Calculated properties

With r²SCAN+SOC, we obtain for Bi on the Ni site (Bi_Ni) in hafnium nickel silicide (HfNi2Si2) (I4/mmm) (25% Bi) a mean density of states in a window of roughly ±0.4 eV centred on EF of 0.434 states/eV per atom.
With DFT (PBEsol), we obtain for potassium lithium thallium antimonide (KLiTlSb) (R3m) a V/N of 31.2 A^3/atom.